Calculated properties

crystal; symmetry; method; remark; minimum same-k energy spacing from the lowest conduction band to the next near the conduction band minimum in HSE06 [eV]
Mg4B6O13; I-43m; DFT-HSE06; or more; 3
YAgO2; R-3m; DFT-HSE06; or more; 3